Simulation summary

ωB97X-D3(BJ) gives the TS of the ligand exchange TaCl5(g) + SiH2Cl2(g) → TaHCl4(g) + SiHCl3(g) (on the S = 0 spin surface) a bond-forming Si···Cl distance of 2.27 Å and a MBO of the forming Si–Cl bond of 0.74. ωB97X-D3(BJ) predicts that the gas-phase reaction SiCl(CH3)3 + Si(OH)(OSiH3)3 → Si(OH)(CH3)3 + SiCl(OSiH3)3 (second reactant: a molecular model of a lone silanol; surface modeled: silica) has a Si–Cl bond distance (reacting bond, first reactant) of 2.08 Å, a Mayer bond index for the Si-Cl bond that reacts in the first reactant of 1.09, a Si Hirshfeld charge (first reactant) of 0.39 e, a d(Si–O) of the reacting bond in the second reactant of 1.63 Å, a Mayer bond index for the Si-O bond that reacts in the second reactant of 1.34 and a q_Hirshfeld(Si) at the reaction site in reactant 2 of 0.61 e. ωB97X-D3(BJ) predicts that an intermediate of the gas-phase oxidative addition Rh(acac)(CO) + SiH2Cl2 → Rh(SiH2Cl)(acac)Cl(CO) (singlet, with both the old and the new bonds; acac: acetylacetonate) has a Si-Cl internuclear distance for the bond broken in going from reactants to products of 2.12 Å, a Mayer bond order for the silicon–chlorine bond that undergoes cleavage in the reaction of 0.90, a rhodium–silicon distance for the bond that the reaction forms of 2.62 Å, a rhodium-silicon bond order from Mayer analysis for the bond that the reaction forms of 0.43, a rhodium–chlorine distance for the bond that the reaction forms of 2.37 Å and a rhodium-chlorine bond order from Mayer analysis for the bond that the reaction forms of 0.53. B3LYP-D4/C-PCM gives the second transition state in the aqueous cleavage of the Si-Cl bond of SiCl(OH)2-Cl by water (helped by HF) (3 further explicit waters, etchant at 1 mol/L, associative path; at this point: Si-Cl breaks and 3 H transfers) a Si–Cl distance to the leaving group of 2.718 Å and a magnitude of the imaginary wavenumber of 160 cm⁻¹. ωB97X-D3(BJ) predicts that the TS of the ligand exchange SiCl(CH3)3(g) + Si2H6(g) → SiH(CH3)3(g) + SiH3SiH2Cl(g) (on the S = 0 spin surface) has a bond-forming Si···Cl distance of 2.59 Å and a MBO of the forming Si–Cl bond of 0.40. ωB97X-D3(BJ) predicts that the gas-phase insertion SiCl4 + SiH2 → SiH2ClSiCl3 has a Si–Cl bond distance (reacting bond, first reactant) of 2.02 Å, a Mayer bond index for the Si-Cl bond that reacts in the first reactant of 1.25 and a Si Hirshfeld charge (first reactant) of 0.34 e. ωB97X-D3(BJ) predicts that the transition state for SiCl3(CH2CH2CH3) + cyclo[OSiH2OSiH2] → SiCl2(CH2CH2CH3)(OSiH2OSiH2Cl) in the gas phase (singlet path; second reactant: a molecular model of a siloxane ring of two Si; surface modeled: silica) has a length of the Si-Cl bond being cleaved of 2.10 Å, a Mayer bond order (MBO) of the Si–Cl bond being broken of 1.04, a length of the Si-O bond being cleaved of 1.70 Å, a Mayer bond order (MBO) of the Si–O bond being broken of 0.88, a bond-forming Si···O distance of 2.08 Å and a MBO of the forming Si–O bond of 0.46. ωB97X-D3(BJ) predicts that the product complex of the gas-phase silylation InCl3 + Si2H6 → In(SiH3)Cl2 + SiH3Cl (singlet) has a silicon–chlorine distance for the bond that the reaction forms of 2.11 Å and a silicon-chlorine bond order from Mayer analysis for the bond that the reaction forms of 0.94. B3LYP-D4/C-PCM gives the first transition state in the aqueous cleavage of the Si-Cl bond of SiCl2(OH)-Cl by acid hydrolysis with H3O⁺ (3 further explicit waters, etchant at 1 mol/L, associative path; at this point: Si-O forms) a Si–Cl distance to the leaving group of 2.119 Å, a magnitude of the imaginary wavenumber of 155 cm⁻¹, a d(Si–O) of the forming bond of 2.268 Å and a bond angle between the attacking and departing groups of 175 °. ωB97X-D3(BJ) gives the reactant complex for MoCl5 + cyclo[NHSiH2NHSiH2] → Mo(NHSiH2NHSiH2Cl)Cl4 in the gas phase (doublet; second reactant: a molecular model of a silazane ring of two Si; surface modeled: silicon nitride) a silicon–chlorine distance for the bond that the reaction forms of 3.21 Å and a silicon-chlorine bond order from Mayer analysis for the bond that the reaction forms of 0.06. ωB97X-D3(BJ) gives the reactant complex of the gas-phase ligand exchange NbCl5 + SiH(CH3)3 → NbHCl4 + SiCl(CH3)3 (singlet) a silicon–chlorine distance for the bond that the reaction forms of 3.56 Å and a silicon-chlorine bond order from Mayer analysis for the bond that the reaction forms of 0.00. ωB97X-D3(BJ) gives the transition state of the gas-phase oxidative addition Rh(acac) + SiH2Cl2 → Rh(SiH2Cl)(acac)Cl (singlet path, step 2 of 2; acac: acetylacetonate) a Si-Cl internuclear distance for the bond broken in going from reactants to products of 2.52 Å, a Mayer bond order for the silicon–chlorine bond that undergoes cleavage in the reaction of 0.45, a rhodium–silicon distance for the bond that the reaction forms of 2.20 Å, a rhodium-silicon bond order from Mayer analysis for the bond that the reaction forms of 0.99, a rhodium–chlorine distance for the bond that the reaction forms of 2.32 Å and a rhodium-chlorine bond order from Mayer analysis for the bond that the reaction forms of 0.69. ωB97X-V predicts that the transition state for MoCl5 + cyclo[CH2SiH2CH2SiH2] → Mo(CH2SiH2CH2SiH2Cl)Cl4 in the gas phase (doublet path; second reactant: a molecular model of a carbosilane ring of two Si; surface modeled: a low-k organosilicate) has a bond-forming Si···Cl distance of 2.53 Å and a MBO of the forming Si–Cl bond of 0.42. B3LYP-D4/C-PCM gives the intermediate in the aqueous cleavage of the Si-Cl bond of SiH3-Cl by water (helped by HF) (3 further explicit waters, etchant at 1 mol/L, associative path; at this point: adduct) a Si–Cl distance to the leaving group of 2.292 Å, a length of the new Si-O bond of 2.015 Å and an entering group–reaction centre–leaving group bond angle of 178 °. ωB97X-D3(BJ) predicts that SiH2Cl2 oxidative addition to [Ru(dmbd)(CO)2] forming [Ru(SiH2Cl)(dmbd)Cl(CO)2] in the gas phase (dmbd: 2,3-dimethylbutadiene) has a Si···Cl distance for the cleaved bond in the product of 2.82 Å, a Mayer bond order between the formerly bonded Si and Cl atoms in the product of 0.12, a distance between the newly bonded Ru and Si atoms in the product of 2.36 Å, a Mayer bond order between the newly bonded Ru and Si atoms in the product of 0.84, a distance between the newly bonded Ru and Cl atoms in the product of 2.44 Å and a Mayer bond order between the newly bonded Ru and Cl atoms in the product of 0.80. PBE0-D3(BJ) predicts that gaseous SiCl3(O2CH) has a Si-Cl bond length (central atom to ligand) of 2.018 Å, a shortest Si–O bond distance between the central atom and a ligand of 1.656 Å, a longest silicon-oxygen distance from centre to ligand of 2.982 Å, a central Si atomic charge from intrinsic atomic orbitals of 1.31 e and a Bader partial charge on the Si centre of 3.05 e. ωB97X-D3(BJ) gives the product complex of the gas-phase reaction SiCl3(CH2CH2CH3) + Si(NH2)4 → SiCl2(NH2)(CH2CH2CH3) + SiCl(NH2)3 (singlet; second reactant: a molecular model of an amino group; surface modeled: silicon nitride) a silicon–chlorine distance for the bond that the reaction forms of 2.07 Å and a silicon-chlorine bond order from Mayer analysis for the bond that the reaction forms of 1.08. ωB97X-D3(BJ) gives the homogeneous gas-phase reaction in which Si(CH3)3(N(CH3)2) exchanges a ligand with SiH2Cl2 to yield SiCl(CH3)2(N(CH3)2) and SiH2ClCH3 an interatomic distance R(Si-Cl) of the newly created bond in the first product of 2.09 Å, a MBO of the newly formed Si–Cl bond in product 1 of 1.10, a q_Hirshfeld(Si) in product 1 of 0.40 e, a length of the newly formed Si–C bond in the second product of 1.86 Å, a Mayer bond order between the newly bonded Si and C atoms in the second product of 1.13 and a Si Hirshfeld charge (product 2) of 0.35 e. PBE0-D3(BJ) gives gaseous SiCl(NMe2)3 a Si-Cl bond length (central atom to ligand) of 2.093 Å, a Si-N bond length (central atom to ligand) of 1.700 Å, a central Si atomic charge from intrinsic atomic orbitals of 1.41 e and a Bader partial charge on the Si centre of 3.11 e. ωB97X-D3(BJ) gives gaseous SiCl2Br2⁻ (doublet, anion of: dibromodichlorosilane) a Si–Cl interatomic distance (central atom to ligand) of 2.103 Å, a Si–Br interatomic distance (central atom to ligand) of 2.429 Å, an angle subtended at Si by two Br atoms of 153 °, an angle between the Si–Br and Si–Cl bonds of 98 ° and an angle subtended at Si by two Cl atoms of 103 °. ωB97X-D3(BJ) gives the gas-phase abstraction BCl3 + SiCl3 → BCl2 + SiCl4 a length of the newly formed Si–Cl bond in the second product of 2.02 Å, a Mayer bond order between the newly bonded Si and Cl atoms in the second product of 1.25 and a Si Hirshfeld charge (product 2) of 0.34 e. ωB97X-D3(BJ) gives the reactant complex of the gas-phase ligand exchange IrCl3 + Si2H6 → IrHCl2 + SiH3SiH2Cl (triplet) a silicon–chlorine distance for the bond that the reaction forms of 3.28 Å and a silicon-chlorine bond order from Mayer analysis for the bond that the reaction forms of 0.05. B3LYP-D4/C-PCM predicts that the second transition state in the aqueous cleavage of the Si-Cl bond of SiCl3-Cl by F⁻ (3 further explicit waters, etchant at 1 mol/L, associative path; at this point: Si-Cl breaks) has a Si–Cl distance to the leaving group of 2.779 Å and a magnitude of the imaginary wavenumber of 146 cm⁻¹. r²SCAN gives the Si-Cl pair (Si on Cu's site and Cl on Cu's site) in Cu (space group Fm-3m) (108-site supercell) a Si–Cl separation in the most stable configuration found of 3.75 Å. ωB97X-D3(BJ) predicts that the gas-phase [SiCl3(CH2CH2CH3)···Si(NH2)(OSiH3)3]‡ transition state en route to Si(OSiH3)3(NHSiCl2(CH2CH2CH3)) + HCl (singlet path; second reactant: a molecular model of an amino group on oxide; surface modeled: silicon oxynitride) has a length of the Si-Cl bond being cleaved of 3.00 Å, a Mayer bond order (MBO) of the Si–Cl bond being broken of 0.20, a length of the H-N bond being cleaved of 1.03 Å, a Mayer bond order (MBO) of the H–N bond being broken of 0.83, a bond-forming Si···N distance of 1.83 Å and a MBO of the forming Si–N bond of 0.94. ωB97X-D3(BJ) predicts that the reactant complex of the gas-phase ligand exchange MoOCl3 + SiH3N(CH3)2 → MoO(N(CH3)2)Cl2 + SiH3Cl (in the doublet electronic state) has a silicon–chlorine distance for the bond that the reaction forms of 3.06 Å and a silicon-chlorine bond order from Mayer analysis for the bond that the reaction forms of 0.08. ωB97X-V predicts that the TS of the ligand exchange MoCl4(g) + SiH2Cl2(g) → MoHCl3(g) + SiHCl3(g) (on the triplet surface) has a bond-forming Si···Cl distance of 2.37 Å and a MBO of the forming Si–Cl bond of 0.66. ωB97X-D3(BJ) predicts that the transition state of the gas-phase reaction SiCl(CH3)3 + SiH(OSiH3)3 → SiH(CH3)3 + SiCl(OSiH3)3 (singlet path; second reactant: a molecular model of a hydride; surface modeled: silica) has a bond-forming Si···Cl distance of 2.71 Å and a MBO of the forming Si–Cl bond of 0.33. B3LYP-D4/C-PCM predicts that the intermediate in the aqueous cleavage of the Si-Cl bond of SiCl(OH)2-Cl by water (3 further explicit waters, in pure water, associative path; at this point: adduct) has a Si–Cl distance to the leaving group of 2.113 Å. ωB97X-D3(BJ) predicts that the gas-phase oxidative addition Mo(CO)5 + SiH2Cl2 → Mo(SiH2Cl)Cl(CO)5 has a Si···Cl distance for the cleaved bond in the product of 4.72 Å, a Mayer bond order between the formerly bonded Si and Cl atoms in the product of 0.02, a distance between the newly bonded Mo and Si atoms in the product of 2.56 Å, a Mayer bond order between the newly bonded Mo and Si atoms in the product of 0.80, a distance between the newly bonded Mo and Cl atoms in the product of 2.47 Å and a Mayer bond order between the newly bonded Mo and Cl atoms in the product of 0.99. ωB97X-D3(BJ) predicts that the precursor complex for gas-phase conversion of WCl5 and SiH(OSiH3)3 into WHCl4 and SiCl(OSiH3)3 (doublet; second reactant: a molecular model of a hydride; surface modeled: silica) has a silicon–chlorine distance for the bond that the reaction forms of 3.24 Å and a silicon-chlorine bond order from Mayer analysis for the bond that the reaction forms of 0.07. PBE0-D3(BJ) predicts that gaseous SiCl(OiPr)3 has a Si-Cl bond length (central atom to ligand) of 2.069 Å, a Si-O bond length (central atom to ligand) of 1.613 Å, a central Si atomic charge from intrinsic atomic orbitals of 1.66 e and a Bader partial charge on the Si centre of 3.21 e.